Calculated properties

Q: What does MACE-MPA-0 (machine-learned potential) give for rhombohedral Cd1 Hg1 S1 Te1 (R3m, rhombohedral)?
A: The C44 is 11.55 GPa, the ν (Hill average) is 0.346, the speed of sound (longitudinal, polycrystalline) is 3.032 km s⁻¹, the polycrystalline shear wave velocity is 1.471 km s⁻¹ and the Debye temperature from elastic wave velocities is 155.4 K.

Task: estimate the SevenNet-0 (machine-learned potential) result for tetragonal Al5 Rh4 Ru1 (P4/mmm, tetragonal).
Answer: C44 67.13 GPa, ν (Hill average) 0.371, speed of sound (longitudinal, polycrystalline) 5.932 km s⁻¹, polycrystalline shear wave velocity 2.690 km s⁻¹ and Debye temperature from elastic wave velocities 378.6 K

Q: What does PBEsol give for tetragonal Ra1 Te3 (P-42_1m, tetragonal)?
A: The C44 is 30.54 GPa, the ν (Hill average) is 0.234, the speed of sound (longitudinal, polycrystalline) is 2.861 km s⁻¹, the polycrystalline shear wave velocity is 1.685 km s⁻¹ and the Debye temperature from elastic wave velocities is 170.7 K.

Task: estimate the PET-MAD-S 1.6 (machine-learned potential) result for trigonal Al1 S6 W1 Y1 (P312, trigonal).
Answer: C44 25.33 GPa, ν (Hill average) 0.359, speed of sound (longitudinal, polycrystalline) 5.135 km s⁻¹, polycrystalline shear wave velocity 2.407 km s⁻¹ and Debye temperature from elastic wave velocities 290.1 K

Q: What does rVV10 give for GeBiSe3 (R-3)?
A: The C44 is 12.51 GPa and the ν (Hill average) is 0.285.

Task: estimate the PET-OMat-S (machine-learned potential) result for trigonal K1 S1 Tl1 (P3m1, trigonal).
Answer: C44 5.33 GPa, ν (Hill average) 0.279, speed of sound (longitudinal, polycrystalline) 2.107 km s⁻¹, polycrystalline shear wave velocity 1.167 km s⁻¹ and Debye temperature from elastic wave velocities 119.5 K

Task: estimate the PBEsol result for cubic Cu1 Rh1 Ru1 Ta1 (F-43m, cubic).
Answer: C44 125.0 GPa and ν (Hill average) 0.378

Q: What does SevenNet-0 (machine-learned potential) give for rhombohedral Cu2 Ga4 Sc1 (R-3m, rhombohedral) (remark: doubtful: it relaxed to a cell whose proportions differ from the given one's by over 8%)?
A: The C44 is 6.21 GPa, the ν (Hill average) is 0.440, the speed of sound (longitudinal, polycrystalline) is 3.770 km s⁻¹, the polycrystalline shear wave velocity is 1.233 km s⁻¹ and the Debye temperature from elastic wave velocities is 164.9 K.

Task: estimate the PET-OMat-S (machine-learned potential) result for tetragonal Cu1 In4 Ni1 (P4/mmm, tetragonal).
Answer: C44 26.76 GPa, ν (Hill average) 0.301, speed of sound (longitudinal, polycrystalline) 3.572 km s⁻¹, polycrystalline shear wave velocity 1.907 km s⁻¹ and Debye temperature from elastic wave velocities 230.7 K

Task: estimate the PBEsol result for LaCa4Mg (P4/mmm).
Answer: C44 16.72 GPa, intraband plasma frequency ωp (isotropic average) 2.891 eV, in-plane Drude plasma frequency 3.262 eV, free-carrier plasma energy in the c direction 1.947 eV, orientationally averaged ρλ figure of merit 16.93 10⁻¹⁶ Ω m² and in-plane ρ0 × λ (⊥ c) 14.26 10⁻¹⁶ Ω m²

Task: estimate the PET-OMat-S (machine-learned potential) result for trigonal Os1 V2 (P-3m1, trigonal).
Answer: C44 131.4 GPa, ν (Hill average) 0.298, speed of sound (longitudinal, polycrystalline) 5.892 km s⁻¹, polycrystalline shear wave velocity 3.158 km s⁻¹ and Debye temperature from elastic wave velocities 440.0 K

Q: What does PET-OMAD-S (machine-learned potential) give for tetragonal C7 Ge1 Si6 (I-4m2, tetragonal)?
A: The C44 is 213.8 GPa, the ν (Hill average) is 0.183, the empirically predicted hardness HV is 25.22 GPa, the speed of sound (longitudinal, polycrystalline) is 10.86 km s⁻¹, the polycrystalline shear wave velocity is 6.761 km s⁻¹ and the Debye temperature from elastic wave velocities is 1011 K.

Q: What does SevenNet-0 (machine-learned potential) give for MoNi2Al (P63/mmc)?
A: The C44 is 44.02 GPa, the ν (Hill average) is 0.381, the speed of sound (longitudinal, polycrystalline) is 5.449 km s⁻¹, the polycrystalline shear wave velocity is 2.392 km s⁻¹ and the Debye temperature from elastic wave velocities is 339.6 K.

Q: What does MACE-MPA-0+D3(BJ) (machine-learned potential) give for CaCdOTe (P63mc)?
A: The C44 is 24.73 GPa, the ν (Hill average) is 0.318, the speed of sound (longitudinal, polycrystalline) is 3.949 km s⁻¹, the polycrystalline shear wave velocity is 2.042 km s⁻¹ and the Debye temperature from elastic wave velocities is 238.7 K.

Q: What does PBEsol give for rhombohedral Cl6 Lu1 Rb3 (R-3, rhombohedral)?
A: The C44 is 5.16 GPa, the ν (Hill average) is 0.344, the speed of sound (longitudinal, polycrystalline) is 2.619 km s⁻¹, the polycrystalline shear wave velocity is 1.277 km s⁻¹ and the Debye temperature from elastic wave velocities is 132.1 K.

Q: What does SevenNet-0 (machine-learned potential) give for tetragonal C3 Hf2 Ti2 (I4/mmm, tetragonal)?
A: The C44 is 77.85 GPa, the ν (Hill average) is 0.274, the speed of sound (longitudinal, polycrystalline) is 6.196 km s⁻¹, the polycrystalline shear wave velocity is 3.459 km s⁻¹ and the Debye temperature from elastic wave velocities is 487.4 K.

Task: estimate the PBEsol result for half-Heusler ZrPdGe.
Answer: C44 74.96 GPa, ν (Hill average) 0.320, speed of sound (longitudinal, polycrystalline) 5.307 km s⁻¹, polycrystalline shear wave velocity 2.728 km s⁻¹ and Debye temperature from elastic wave velocities 341.8 K

Task: estimate the PET-MAD-S 1.6 (machine-learned potential) result for rhombohedral F2 Mg1 Sr1 (R-3m, rhombohedral).
Answer: C44 29.95 GPa and ν (Hill average) 0.378

Task: estimate the SevenNet-l3i5 (machine-learned potential) result for rhombohedral Cd4 S6 Se1 Zn3 (R3m, rhombohedral).
Answer: C44 14.28 GPa, ν (Hill average) 0.362, speed of sound (longitudinal, polycrystalline) 4.202 km s⁻¹, polycrystalline shear wave velocity 1.955 km s⁻¹ and Debye temperature from elastic wave velocities 227.2 K

Task: estimate the PET-OMAD-S (machine-learned potential) result for trigonal Hf1 N3 Ti1 Zr1 (P-3m1, trigonal).
Answer: C44 185.6 GPa, ν (Hill average) 0.261, speed of sound (longitudinal, polycrystalline) 6.942 km s⁻¹, polycrystalline shear wave velocity 3.947 km s⁻¹ and Debye temperature from elastic wave velocities 590.2 K

Task: estimate the MACE-MPA-0 (machine-learned potential) result for rhombohedral Cd1 Mg2 O5 Zn2 (R3m, rhombohedral).
Answer: C44 30.52 GPa, ν (Hill average) 0.346, speed of sound (longitudinal, polycrystalline) 5.803 km s⁻¹, polycrystalline shear wave velocity 2.819 km s⁻¹ and Debye temperature from elastic wave velocities 399.3 K

Task: estimate the SevenNet-0 (machine-learned potential) result for PbWF6 (R-3).
Answer: C44 16.70 GPa, ν (Hill average) 0.216, speed of sound (longitudinal, polycrystalline) 1.887 km s⁻¹, polycrystalline shear wave velocity 1.136 km s⁻¹ and Debye temperature from elastic wave velocities 140.6 K

Task: estimate the PET-OMat-S (machine-learned potential) result for tetragonal Co1 In2 (I4/mcm, tetragonal).
Answer: C44 34.28 GPa, ν (Hill average) 0.277, speed of sound (longitudinal, polycrystalline) 3.780 km s⁻¹, polycrystalline shear wave velocity 2.100 km s⁻¹ and Debye temperature from elastic wave velocities 260.8 K

Q: What does PET-OMAD-S (machine-learned potential) give for chalcopyrite CdSiAs2 (I-42d, tetragonal)?
A: The C44 is 40.75 GPa, the ν (Hill average) is 0.293, the speed of sound (longitudinal, polycrystalline) is 4.587 km s⁻¹, the polycrystalline shear wave velocity is 2.481 km s⁻¹ and the Debye temperature from elastic wave velocities is 286.8 K.

Task: estimate the PET-OMat-S (machine-learned potential) result for tetragonal Pb4 S1 Se2 Te1 (P4/mmm, tetragonal).
Answer: C44 9.61 GPa, ν (Hill average) 0.295, speed of sound (longitudinal, polycrystalline) 2.991 km s⁻¹, polycrystalline shear wave velocity 1.614 km s⁻¹ and Debye temperature from elastic wave velocities 171.2 K

Task: estimate the SevenNet-l3i5 (machine-learned potential) result for tetragonal Al1 Ge2 Sb1 (I-42d, tetragonal).
Answer: C44 15.97 GPa, ν (Hill average) 0.386, empirically predicted hardness HV 2.251 GPa, speed of sound (longitudinal, polycrystalline) 4.210 km s⁻¹, polycrystalline shear wave velocity 1.817 km s⁻¹ and Debye temperature from elastic wave velocities 203.6 K

Task: estimate the PET-OMat-S+D3(BJ) (machine-learned potential) result for Cd2Pb2SnS5 (R3m).
Answer: C44 33.97 GPa, ν (Hill average) 0.309, speed of sound (longitudinal, polycrystalline) 3.882 km s⁻¹, polycrystalline shear wave velocity 2.041 km s⁻¹ and Debye temperature from elastic wave velocities 238.5 K

Task: estimate the PET-MAD-S 1.6 (machine-learned potential) result for WVC (P-3m1).
Answer: C44 95.52 GPa, ν (Hill average) 0.290, speed of sound (longitudinal, polycrystalline) 6.142 km s⁻¹, polycrystalline shear wave velocity 3.339 km s⁻¹ and Debye temperature from elastic wave velocities 489.4 K

Q: What does PET-OMat-S (machine-learned potential) give for hexagonal Al1 Au5 (P-62m, hexagonal)?
A: The C44 is 9.77 GPa and the ν (Hill average) is 0.478.

Task: estimate the PBEsol result for half-Heusler ScPtSn.
Answer: C44 40.92 GPa, ν (Hill average) 0.342, speed of sound (longitudinal, polycrystalline) 4.340 km s⁻¹, polycrystalline shear wave velocity 2.127 km s⁻¹ and Debye temperature from elastic wave velocities 256.8 K

Q: What does PET-OMat-S (machine-learned potential) give for CaS2 (I4/mcm)?
A: The C44 is 28.48 GPa, the ν (Hill average) is 0.245, the speed of sound (longitudinal, polycrystalline) is 5.960 km s⁻¹, the polycrystalline shear wave velocity is 3.462 km s⁻¹ and the Debye temperature from elastic wave velocities is 413.0 K.

Task: estimate the PET-OMat-S (machine-learned potential) result for tetragonal Cu1 Ge1 S4 Sc1 (I-4, tetragonal).
Answer: C44 21.99 GPa, ν (Hill average) 0.345, speed of sound (longitudinal, polycrystalline) 4.161 km s⁻¹, polycrystalline shear wave velocity 2.024 km s⁻¹ and Debye temperature from elastic wave velocities 237.5 K